Simulation summary

Within r2SCAN+rVV10, the monoclinic polymorph of Hf$_{0.5}$Zr$_{0.5}$O$_{2}$ (space group P21/c) (on a (101) polar-phase template at -1% epitaxial strain, in its own energetically favored orientation, one Hf$_{16}$Zr$_{16}$O$_{64}$ quasirandom configuration) (remark: not checked against measurements; the monoclinic phase is strongly distorted) is found to have a shortest edge length of the pseudo-cubic unit cell of 4.989 Å, a middle pseudocubic lattice parameter of 5.175 Å and a longest edge of the pseudocubic cell of 5.487 Å.

Within hybrid DFT (HSE06), tetragonal P42/nmc ZrO$_{2}$ with Tb substituting 6.25% of the cation sites and charge-compensating vacancies on 1.56% of the O sites (cell and ions relaxed to zero stress, single Zr$_{30}$Tb$_{2}$O$_{63}$ SQS cell) (remark: not checked against measurements) is found to have a shortest edge length of the pseudo-cubic unit cell of 5.095 Å, a middle pseudocubic lattice parameter of 5.102 Å and a longest edge of the pseudocubic cell of 5.185 Å.

vacancy-compensated Ba-doped Pca2₁ HfO$_{2}$, Ba on 3.12% of cation sites and vacancies on 1.56% of O sites (on a (001) polar-phase template at +2% epitaxial strain, in its own energetically favored orientation, one Hf$_{31}$BaO$_{63}$ quasirandom configuration) was studied in DFT (LDA) (remark: not checked against measurements), where its shortest edge length of the pseudo-cubic unit cell equals 4.920 Å, its middle pseudocubic lattice parameter equals 5.078 Å and its longest edge of the pseudocubic cell equals 5.306 Å.

tetragonal P42/nmc ZrO$_{2}$ with Zn substituting 6.25% of the cation sites and charge-compensating vacancies on 3.12% of the O sites (cell and ions relaxed to zero stress, single Zr$_{30}$Zn$_{2}$O$_{62}$ SQS cell) was studied in DFT (r2SCAN) (remark: not checked against measurements), where its shortest edge length of the pseudo-cubic unit cell equals 5.093 Å, its middle pseudocubic lattice parameter equals 5.099 Å and its longest edge of the pseudocubic cell equals 5.198 Å.

tetragonal Hf$_{0.5}$Zr$_{0.5}$O$_{2}$:Ge (P42/nmc, Ge at 6.25% of cations) (on a (001) polar-phase template at -1% epitaxial strain, in its own energetically favored orientation, one Hf$_{15}$Zr$_{15}$Ge$_{2}$O$_{64}$ quasirandom configuration) was studied in DFT (PBEsol) (remark: not checked against measurements), where its shortest edge length of the pseudo-cubic unit cell equals 4.964 Å, its middle pseudocubic lattice parameter equals 5.073 Å and its longest edge of the pseudocubic cell equals 5.214 Å.

O-deficient, La-doped monoclinic HfO$_{2}$ (P21/c), 6.25% of cation sites holding La and 1.56% of O sites empty for charge neutrality (on a (001) polar-phase template at +3% epitaxial strain, in its own energetically favored orientation, one Hf$_{30}$La$_{2}$O$_{63}$ quasirandom configuration) was studied in r2SCAN+rVV10 (remark: not checked against measurements), where its shortest edge length of the pseudo-cubic unit cell equals 5.105 Å, its middle pseudocubic lattice parameter equals 5.195 Å and its longest edge of the pseudocubic cell equals 5.421 Å.

Within r2SCAN+rVV10, O-deficient, Y-doped monoclinic Hf$_{0.5}$Zr$_{0.5}$O$_{2}$ (P21/c), 6.25% of cation sites holding Y and 1.56% of O sites empty for charge neutrality (on a (001) polar-phase template at +2% epitaxial strain, in its own energetically favored orientation, one Hf$_{15}$Zr$_{15}$Y$_{2}$O$_{63}$ quasirandom configuration) (remark: not checked against measurements) is found to have a shortest edge length of the pseudo-cubic unit cell of 5.156 Å, a middle pseudocubic lattice parameter of 5.163 Å and a longest edge of the pseudocubic cell of 5.368 Å.

Within DFT (PBEsol), In/Ta co-doped tetragonal Hf$_{0.5}$Zr$_{0.5}$O$_{2}$ (P42/nmc) with 6.25% In and 6.25% Ta on the cation sites (cell and ions relaxed to zero stress, single Hf$_{14}$Zr$_{14}$In$_{2}$Ta$_{2}$O$_{64}$ SQS cell) (remark: not checked against measurements) is found to have a shortest edge length of the pseudo-cubic unit cell of 5.060 Å, a middle pseudocubic lattice parameter of 5.065 Å and a longest edge of the pseudocubic cell of 5.195 Å.

Within hybrid DFT (HSE06), monoclinic (P21/c) ZrO2 with Tm on 12.5% of the cation sites and compensating vacancies on 3.12% of the O sites (stress-free, one quasi-random Zr28Tm4O62 cell) (remark: not checked against measurements) is found to have a shortest edge length of the pseudo-cubic unit cell of 5.207 Å, a middle pseudocubic lattice parameter of 5.207 Å and a longest edge of the pseudocubic cell of 5.359 Å.

Within DFT (r2SCAN), antipolar orthorhombic Pbca Hf$_{0.5}$Zr$_{0.5}$O$_{2}$ with an aluminum cation fraction of 6.25% and a compensating oxygen-vacancy concentration of 1.56% of O sites (on a (111) polar-phase template at +3% epitaxial strain, in its own energetically favored orientation, one Hf$_{15}$Zr$_{15}$Al$_{2}$O$_{63}$ quasirandom configuration) (remark: not checked against measurements) is found to have a shortest edge length of the pseudo-cubic unit cell of 5.083 Å, a middle pseudocubic lattice parameter of 5.126 Å and a longest edge of the pseudocubic cell of 5.284 Å.

Within DFT (LDA), (In, Nb) co-doped monoclinic ZrO$_{2}$ (P21/c) with 3.12% In and 3.12% Nb on the cation sites (cell and ions relaxed to zero stress, single Zr$_{30}$InNbO$_{64}$ SQS cell) (remark: not checked against measurements) is found to have a shortest edge length of the pseudo-cubic unit cell of 5.080 Å, a middle pseudocubic lattice parameter of 5.178 Å and a longest edge of the pseudocubic cell of 5.237 Å.

Within r2SCAN+rVV10, Ge-doped antipolar o-Hf$_{0.5}$Zr$_{0.5}$O$_{2}$ (Pbca) with Ge on 3.12% of cation sites and 1.56% of O sites vacant without charge compensation (cell and ions relaxed to zero stress, single Zr$_{16}$Hf$_{15}$GeO$_{63}$ SQS cell) (remark: not checked against measurements) is found to have a shortest edge length of the pseudo-cubic unit cell of 5.007 Å, a middle pseudocubic lattice parameter of 5.080 Å and a longest edge of the pseudocubic cell of 5.249 Å.

Within r2SCAN+rVV10, tetragonal ZrO$_{2}$:Ce (P42/nmc, Ce at 12.5% of cations) (on a (111) polar-phase template at -2% epitaxial strain, in its own energetically favored orientation, one Zr$_{28}$Ce$_{4}$O$_{64}$ quasirandom configuration) (remark: not checked against measurements) is found to have a shortest edge length of the pseudo-cubic unit cell of 5.107 Å, a middle pseudocubic lattice parameter of 5.113 Å and a longest edge of the pseudocubic cell of 5.235 Å.

monoclinic (P21/c) Hf0.25Zr0.75O2 with Ba on 6.25% of the cation sites and compensating vacancies on 3.12% of the O sites (stress-free, one quasi-random Zr23Hf7Ba2O62 cell) was studied in hybrid DFT (HSE06) (remark: not checked against measurements), where its shortest edge length of the pseudo-cubic unit cell equals 5.135 Å, its middle pseudocubic lattice parameter equals 5.262 Å and its longest edge of the pseudocubic cell equals 5.328 Å.

monoclinic ZrO$_{2}$ (P21/c) alloyed with Ti at 6.25% of the metal sites (on a (111) polar-phase template at +2% epitaxial strain, in its own energetically favored orientation, one Zr$_{30}$Ti$_{2}$O$_{64}$ quasirandom configuration) was studied in DFT (PBEsol) (remark: not checked against measurements), where its shortest edge length of the pseudo-cubic unit cell equals 4.940 Å, its middle pseudocubic lattice parameter equals 5.109 Å and its longest edge of the pseudocubic cell equals 5.314 Å.

Within r2SCAN+rVV10, (Lu, Nb):HfO$_{2}$, antipolar orthorhombic Pbca, Lu/(all cations) = 3.12%, Nb/(all cations) = 3.12% (cell and ions relaxed to zero stress, single Hf$_{30}$LuNbO$_{64}$ SQS cell) (remark: not checked against measurements) is found to have a shortest edge length of the pseudo-cubic unit cell of 4.993 Å, a middle pseudocubic lattice parameter of 5.050 Å and a longest edge of the pseudocubic cell of 5.221 Å.